DFT results

Ru(CO)₅ adsorbed on Ru(0001) already carrying 10.1 O adatoms per square nanometre, simulation cell of 1.59 nm² in the surface plane by r2SCAN+rVV10//rev-vdW-DF2 (remark: the same calculation in rev-vdW-DF2 missed its lab check on clean surfaces; an adsorbed state may be short-lived; a ligand is bound by another atom than usual; it may split as it lands) -> shift in adsorption energy vs. the clean surface (positive if weaker) 2.58 eV